Simulation summary

Formula	Space group	System	Theory	Remark	Static dielectric constant	measured
Al₂PAsO₈	Cmmm	same cell size and shape as Al₂PSbO₈	r²SCAN	-	14.6	-
Ag₂ScF₅	Immm	-	r²SCAN+D3(BJ)-ATM	-	8.9	-
CdTe	-	+4.5% uniaxial deformation along [110]	r²SCAN	doubtful	11.1	unstrained CdTe (zincblende, F-43m): static permittivity = 10.2 (300 K)
LiNbO3-type MgTiO₃	-	-1% uniaxial deformation along [112̄0]	GGA-PBEsol	-	23.3	unstrained MgTiO3 (R-3): static permittivity = 17 (ceramic, at 5 GHz)
YScIn2N4	C2/m	-	r²SCAN	-	46.6	-
KLi₂BiS₄	I4̄2m	-	r²SCAN	-	8.6	-
CdSiS3	R-3	-	r²SCAN	-	18.5	-
SrAgSCl	P4/nmm	+2.4% uniaxial deformation along [001]	r²SCAN	-	37.4	-
BaPdTe₂O₆	C2/c	-	GGA-PBEsol	-	10.4	-
ZnSiF6	R-3	-	GGA-PBEsol	-	6.0	-
BeAl₂SiN₄	I4̄2m	-	r²SCAN	-	8.6	-
NaYRuH₆	F4̄3m	-0.8% biaxial strain parallel to (111)	r²SCAN	-	11.6	-